compound; space group; system; theory; result; measured
HfW2C2; Immm, no. 71; at the lattice parameters of TiW2C2; hybrid DFT (HSE06); theoretical E_g 0.0 eV; -
RbNaMg2P2; P4mm, no. 99; -; PET-OMat-S (machine-learned potential); "elastic stiffness constant C44 7.95 GPa; Poisson's ratio (Voigt–Reuss–Hill average) 0.227; polycrystalline P-wave velocity 3.866 km/s; transverse elastic wave velocity in the polycrystal 2.297 km/s; Debye temperature Θ_D from the average sound velocity 257.1 K"; -
rock-salt ZnO; Fm-3m; -0.75% biaxial strain in the (110) plane; DFT-PBEsol; theoretical direct gap E_g,dir 2.314 eV; unstrained ZnO (wurtzite, P63mc): band gap 3.37 eV
RbLiSO4; F-43m; -; DFT-PBEsol; m_e* 0.61 m_e; -